Computed values

Cd₇ZnS₇Te (R3m, no. 160), neutral missing Cd atom (v_Cd) (site 6 of 7), 48-atom cell, from the pure elements / DFT-HSE06 (remark: doubtful: it includes the strain energy of another functional's geometry) / E_f: 4.7 eV